At the r²SCAN+rVV10 level, iPrOH adsorbed on fluorinated wurtzite ZnO(10-10), with 11.9 F per nm² (coverage 0.75 per nm², intact) (remark: not checked against measurements; the surface is metastable, as it has a lower form; a bond of the surface opens) shows an adsorption energy E_ads (negative = exothermic) of -1.23 eV.